We ran harmonic transition-state theory on r2SCAN+rVV10//rev-vdW-DF2 on the decomposition of surface-bound CHCHC to surface-bound CHC and CH on silicon-terminated tetragonal MoSi2(112) (remark: the same calculation in rev-vdW-DF2 missed its lab check on barriers; a much lower path may exist) and found that its log10 of the forward rate constant in s⁻¹ (200 °C) is -12.6, its log10 of the forward rate constant in s⁻¹ (300 °C) is -8.1 and its log10 of the forward rate constant in s⁻¹ (400 °C) is -5.0.
We ran harmonic transition-state theory on optB88-vdW//rev-vdW-DF2 on the reaction N2H4* → NH2NH* + H* on N-terminated ε-TaN(10-11) (remark: the same calculation in rev-vdW-DF2 missed its lab check on barriers) and found that its log10 of the forward rate constant in s⁻¹ (200 °C) is 9.2, its log10 of the forward rate constant in s⁻¹ (300 °C) is 9.9, its log10 of the forward rate constant in s⁻¹ (400 °C) is 10.4, its log10 of the backward rate constant in s⁻¹ (300 °C, per site at unit coverages) is -3.9 and its log10 of the reaction probability per collision from the gas (300 °C) is 0.0.
When dissociation of cyclo[C(CH2CH3)(SiH2)CHCHCHCH]* into cyclo[C(CH2CH3)(SiH)CHCHCHCH]* and H* on the Ni-terminated (100) slab of δ-Ni2Si (b < a < c) is calculated with harmonic transition-state theory on optB88-vdW//rev-vdW-DF2 (remark: the same calculation in rev-vdW-DF2 missed its lab check on barriers), the log10 of the forward rate constant in s⁻¹ (200 °C) is 11.2, the log10 of the forward rate constant in s⁻¹ (300 °C) is 11.6, the log10 of the forward rate constant in s⁻¹ (400 °C) is 12.0 and the log10 of the backward rate constant in s⁻¹ (300 °C, per site at unit coverages) is 11.7.
When the reaction WO(Cp)* → WO* + (Cp)* on W(110) is calculated with harmonic transition-state theory on r2SCAN+rVV10//rev-vdW-DF2 (remark: the same calculation in rev-vdW-DF2 missed its lab check on barriers), the log10 of the forward rate constant in s⁻¹ (200 °C) is 3.7, the log10 of the forward rate constant in s⁻¹ (300 °C) is 5.2, the log10 of the forward rate constant in s⁻¹ (400 °C) is 6.2 and the log10 of the backward rate constant in s⁻¹ (300 °C, per site at unit coverages) is 8.1.
When *SiFI → *SiF + *I on the Ni/Si-terminated NiSi(111) facet is calculated with harmonic transition-state theory on r2SCAN+rVV10//rev-vdW-DF2 (remark: the same calculation in rev-vdW-DF2 missed its lab check on barriers; the surface itself rearranges; an adsorbate has partly split; the saddle has no imaginary mode on a rigid slab; the saddle is mainly another motion than the bond's breaking), the log10 of the forward rate constant in s⁻¹ (200 °C) is 11.2, the log10 of the forward rate constant in s⁻¹ (300 °C) is 11.3 and the log10 of the forward rate constant in s⁻¹ (400 °C) is 11.5.
When the reaction Ti(N(CH3)2)4* → Ti(N(CH3)2)3* + N(CH3)2* on Al-terminated γ-TiAl(110) is calculated with harmonic transition-state theory on RPBE//rev-vdW-DF2 (remark: the reactant is unbound in this method, so this means little), the log10 of the forward rate constant in s⁻¹ (200 °C) is 8.9, the log10 of the forward rate constant in s⁻¹ (300 °C) is 9.4 and the log10 of the forward rate constant in s⁻¹ (400 °C) is 9.8.
When the decomposition of surface-bound SiCl(CH3)3 to surface-bound Si(CH3)3 and chlorine adatom on Ir(111) is calculated with harmonic transition-state theory on optB88-vdW//rev-vdW-DF2 (remark: the same calculation in rev-vdW-DF2 missed its lab check on barriers), the log10 of the forward rate constant in s⁻¹ (200 °C) is 3.4, the log10 of the forward rate constant in s⁻¹ (300 °C) is 4.9, the log10 of the forward rate constant in s⁻¹ (400 °C) is 6.0, the log10 of the backward rate constant in s⁻¹ (300 °C, per site at unit coverages) is 0.2 and the log10 of the reaction probability per collision from the gas (300 °C) is -5.2.
When the reaction Ru(CH2CHCH2)(CH2CHCH)(cod)* → Ru(CH2CHCH2)(cod)* + CH2CHCH* on Ru(0001) (cod: 1,5-cyclooctadiene) is calculated with harmonic transition-state theory on optB88-vdW//rev-vdW-DF2 (remark: the same calculation in rev-vdW-DF2 missed its lab check on barriers), the log10 of the forward rate constant in s⁻¹ (200 °C) is 6.4, the log10 of the forward rate constant in s⁻¹ (300 °C) is 7.7, the log10 of the forward rate constant in s⁻¹ (400 °C) is 8.6 and the log10 of the backward rate constant in s⁻¹ (300 °C, per site at unit coverages) is 6.5.
When CNH* → CN* + H* on the Si-terminated NiSi2(111) surface is calculated with harmonic transition-state theory on RPBE//rev-vdW-DF2, the log10 of the forward rate constant in s⁻¹ (200 °C) is 10.0, the log10 of the forward rate constant in s⁻¹ (300 °C) is 10.7, the log10 of the forward rate constant in s⁻¹ (400 °C) is 11.2 and the log10 of the backward rate constant in s⁻¹ (300 °C, per site at unit coverages) is 2.9.
When CH2NH* → CH2* + NH* on TiSi2(021) (C49, Si-term., a < c < b) is calculated with harmonic transition-state theory on r2SCAN+rVV10//rev-vdW-DF2 (remark: the same calculation in rev-vdW-DF2 missed its lab check on barriers; the surface itself rearranges), the log10 of the forward rate constant in s⁻¹ (200 °C) is 4.9, the log10 of the forward rate constant in s⁻¹ (300 °C) is 6.5 and the log10 of the forward rate constant in s⁻¹ (400 °C) is 7.5.
When breakdown of CF3C(O)CO already adsorbed on rhodium (211) into CF3CO* and CO* is calculated with harmonic transition-state theory on rev-vdW-DF2 (remark: this method missed its lab check on barriers), the log10 of the forward rate constant in s⁻¹ (200 °C) is 8.7, the log10 of the forward rate constant in s⁻¹ (300 °C) is 9.5, the log10 of the forward rate constant in s⁻¹ (400 °C) is 10.0 and the log10 of the backward rate constant in s⁻¹ (300 °C, per site at unit coverages) is -1.3.
We ran harmonic transition-state theory on r2SCAN+rVV10//rev-vdW-DF2 on Al(C2H5)Cl* → Al(C2H5)* + Cl* on the Al-terminated Al3Ta(110) surface (remark: the same calculation in rev-vdW-DF2 missed its lab check on barriers; no saddle was found on the path) and found that its log10 of the forward rate constant in s⁻¹ (200 °C) is 7.7, its log10 of the forward rate constant in s⁻¹ (300 °C) is 8.7 and its log10 of the forward rate constant in s⁻¹ (400 °C) is 9.5.
When the reaction Mo((CH3)3CN)2(C2H5)Cl* → Mo((CH3)3CN)2(C2H4)Cl* + H* on Mo(110) is calculated with harmonic transition-state theory on r2SCAN+rVV10//rev-vdW-DF2 (remark: the same calculation in rev-vdW-DF2 missed its lab check on barriers; a bond is so stretched that an adsorbate may be little more than its pieces), the log10 of the forward rate constant in s⁻¹ (200 °C) is 9.0, the log10 of the forward rate constant in s⁻¹ (300 °C) is 9.5 and the log10 of the forward rate constant in s⁻¹ (400 °C) is 10.0.
We ran harmonic transition-state theory on optB88-vdW//rev-vdW-DF2 on the reaction AlH3(N(CH3)3)* → AlH3* + N(CH3)3* on Al-terminated θ-CuAl2(001) precovered with 1.1 dmap per nm² (1.83 nm² cell, dmap: 1-dimethylamino-2-propoxide) (remark: the same calculation in rev-vdW-DF2 missed its lab check on clean surfaces' barriers; the surface itself rearranges; no saddle was found on the path; may be too fast, as any rise to the separated fragments isn't counted) and found that its log10 of the forward rate constant in s⁻¹ (200 °C) is 9.1, its log10 of the forward rate constant in s⁻¹ (300 °C) is 10.1, its log10 of the forward rate constant in s⁻¹ (400 °C) is 10.9 and its log10 of the reaction probability per collision from the gas (300 °C, if the layer doesn't block it) is 0.0.
When the reaction of adsorbed NH3 with adsorbed I to form adsorbed NH2 and adsorbed HI on the Si-terminated (111) facet of CoSi2 is calculated with harmonic transition-state theory on r2SCAN+rVV10//rev-vdW-DF2 (remark: the same calculation in rev-vdW-DF2 missed its lab check on barriers), the log10 of the forward rate constant in s⁻¹ (200 °C, per site at unit coverages) is -3.9, the log10 of the forward rate constant in s⁻¹ (300 °C, per site at unit coverages) is -1.1, the log10 of the forward rate constant in s⁻¹ (400 °C, per site at unit coverages) is 1.0 and the log10 of the backward rate constant in s⁻¹ (300 °C, per site at unit coverages) is 9.2.
We ran harmonic transition-state theory on r2SCAN+rVV10//rev-vdW-DF2 on the reaction H2* → 2 H* on Si-terminated HfSi(210) (axes b < c < a) (remark: the same calculation in rev-vdW-DF2 missed its lab check on barriers) and found that its log10 of the forward rate constant in s⁻¹ (200 °C) is 7.2, its log10 of the forward rate constant in s⁻¹ (300 °C) is 8.1, its log10 of the forward rate constant in s⁻¹ (400 °C) is 8.7, its log10 of the backward rate constant in s⁻¹ (300 °C, per site at unit coverages) is 7.4 and its log10 of the reaction probability per collision from the gas (300 °C) is -3.0.
When *CHCHNH2 → *CHCHNH + *H on the Al/Ni-terminated NiAl(110) facet is calculated with harmonic transition-state theory on rev-vdW-DF2 (remark: this method missed its lab check on barriers), the log10 of the forward rate constant in s⁻¹ (200 °C) is 8.5, the log10 of the forward rate constant in s⁻¹ (300 °C) is 9.4, the log10 of the forward rate constant in s⁻¹ (400 °C) is 10.0 and the log10 of the backward rate constant in s⁻¹ (300 °C, per site at unit coverages) is 5.2.
We ran harmonic transition-state theory on RPBE//rev-vdW-DF2 on the reaction SiClF* → SiF* + Cl* on Si-terminated MnP-type RhSi(011) (axes b < a < c) and found that its log10 of the forward rate constant in s⁻¹ (200 °C) is 9.5, its log10 of the forward rate constant in s⁻¹ (300 °C) is 10.1, its log10 of the forward rate constant in s⁻¹ (400 °C) is 10.5 and its log10 of the backward rate constant in s⁻¹ (300 °C, per site at unit coverages) is 8.2.
We ran harmonic transition-state theory on RPBE//rev-vdW-DF2 on MoO(NH)(OH)Cl* dissociation to MoO(OH)Cl* + NH* on β-Mo2N(001) (Mo/N termination) and found that its log10 of the forward rate constant in s⁻¹ (200 °C) is -2.6, its log10 of the forward rate constant in s⁻¹ (300 °C) is 0.2, its log10 of the forward rate constant in s⁻¹ (400 °C) is 2.1 and its log10 of the backward rate constant in s⁻¹ (300 °C, per site at unit coverages) is 2.9.
We ran harmonic transition-state theory on RPBE//rev-vdW-DF2 on Si2Cl6* decomposition to 2 SiCl3* over silicon-terminated TiSi(210) (axis convention b < c < a) (remark: DFT didn't follow the whole path; the reactant is unbound in this method, so this means little) and found that its log10 of the forward rate constant in s⁻¹ (200 °C) is 5.4, its log10 of the forward rate constant in s⁻¹ (300 °C) is 6.7 and its log10 of the forward rate constant in s⁻¹ (400 °C) is 7.6.
When the surface reaction Al(N(CH3)2)(ads) → Al(ads) + N(CH3)2(ads) on RuAl(100) with Al termination is calculated with harmonic transition-state theory on optB88-vdW//rev-vdW-DF2 (remark: the same calculation in rev-vdW-DF2 missed its lab check on barriers), the log10 of the forward rate constant in s⁻¹ (200 °C) is 5.0, the log10 of the forward rate constant in s⁻¹ (300 °C) is 6.5, the log10 of the forward rate constant in s⁻¹ (400 °C) is 7.5 and the log10 of the backward rate constant in s⁻¹ (300 °C, per site at unit coverages) is 10.0.
When CO2* → CO* + O* on the Si-terminated Mo3Si(110) surface is calculated with harmonic transition-state theory on RPBE//rev-vdW-DF2 (remark: the reactant is unbound in this method, so this means little), the log10 of the forward rate constant in s⁻¹ (200 °C) is 12.3, the log10 of the forward rate constant in s⁻¹ (300 °C) is 12.6 and the log10 of the forward rate constant in s⁻¹ (400 °C) is 12.8.
When the reaction BN(C(CH3)(NCH(CH3)2))(CH(CH3)2)* → iPr-amd* + B* on Cu(111) (iPr-amd: N,N'-diisopropylacetamidinate) is calculated with harmonic transition-state theory on optB88-vdW//rev-vdW-DF2 (remark: the same calculation in rev-vdW-DF2 missed its lab check on barriers), the log10 of the forward rate constant in s⁻¹ (200 °C) is -10.3, the log10 of the forward rate constant in s⁻¹ (300 °C) is -6.3, the log10 of the forward rate constant in s⁻¹ (400 °C) is -3.6 and the log10 of the backward rate constant in s⁻¹ (300 °C, per site at unit coverages) is 11.0.
We ran harmonic transition-state theory on optB88-vdW//rev-vdW-DF2 on the reaction Al(C2H5)2I* → Al(C2H5)2* + I* on Al-terminated Al3Ti(110) (remark: the same calculation in rev-vdW-DF2 missed its lab check on barriers) and found that its log10 of the forward rate constant in s⁻¹ (200 °C) is 11.3, its log10 of the forward rate constant in s⁻¹ (300 °C) is 11.4, its log10 of the forward rate constant in s⁻¹ (400 °C) is 11.5, its log10 of the backward rate constant in s⁻¹ (300 °C, per site at unit coverages) is 9.8 and its log10 of the reaction probability per collision from the gas (300 °C) is 0.0.
We ran harmonic transition-state theory on r2SCAN+rVV10//rev-vdW-DF2 on SiBrCl3* → SiCl3* + Br* on the Si-terminated NbSi2(10-12) surface (remark: the same calculation in rev-vdW-DF2 missed its lab check on barriers) and found that its log10 of the forward rate constant in s⁻¹ (200 °C) is 8.0, its log10 of the forward rate constant in s⁻¹ (300 °C) is 8.8, its log10 of the forward rate constant in s⁻¹ (400 °C) is 9.3, its log10 of the backward rate constant in s⁻¹ (300 °C, per site at unit coverages) is -2.4 and its log10 of the reaction probability per collision from the gas (300 °C) is -4.3.
We ran harmonic transition-state theory on optB88-vdW//rev-vdW-DF2 on chain-C6(ad) → 2 CCC(ad) on the Si termination of TaSi2(10-12) (chain-C6: a chain of bare carbon atoms) (remark: the same calculation in rev-vdW-DF2 missed its lab check on barriers; the surface itself rearranges; a much lower path may exist) and found that its log10 of the forward rate constant in s⁻¹ (200 °C) is -2.5, its log10 of the forward rate constant in s⁻¹ (300 °C) is 0.5, its log10 of the forward rate constant in s⁻¹ (400 °C) is 2.6 and its log10 of the backward rate constant in s⁻¹ (300 °C, per site at unit coverages) is -3.9.
We ran harmonic transition-state theory on rev-vdW-DF2 on the reaction SiBrI* → SiBr* + I* on Si-terminated tetragonal WSi2(112) (remark: this method missed its lab check on barriers; the saddle is mainly another motion than the bond's breaking) and found that its log10 of the forward rate constant in s⁻¹ (200 °C) is 11.7, its log10 of the forward rate constant in s⁻¹ (300 °C) is 11.8, its log10 of the forward rate constant in s⁻¹ (400 °C) is 11.9 and its log10 of the backward rate constant in s⁻¹ (300 °C, per site at unit coverages) is 9.4.
We ran harmonic transition-state theory on RPBE//rev-vdW-DF2 on the reaction Co(iPr-amd)* → Co* + iPr-amd* on Al/Co-terminated CoAl(110) (iPr-amd: N,N'-diisopropylacetamidinate) (remark: the program warned about an electronic state) and found that its log10 of the forward rate constant in s⁻¹ (200 °C) is 8.0, its log10 of the forward rate constant in s⁻¹ (300 °C) is 8.8 and its log10 of the forward rate constant in s⁻¹ (400 °C) is 9.4.